Computed values

Crystal & Space group & System & Theory & Remark & Result \\
\hline
C2H3CuClN & P21/m & on the lattice of C2H3AuClN & r2SCAN+D3(BJ) & without LO-TO splitting & ω$_{max}$(Γ) 3115 cm^-1 \\
orthorhombic Cd$_2$Al$_2$O$_5$ & Ima2, orthorhombic & in the Ca$_2$Al$_2$O$_5$ lattice & r2SCAN+D3(BJ) & - & frequency of the lowest Γ-point optical mode (negative values denote imaginary frequencies) -134.2 cm^-1; ε$_∞$ (isotropic average) 3.871; polarization-averaged long-wavelength refractive index 1.968 \\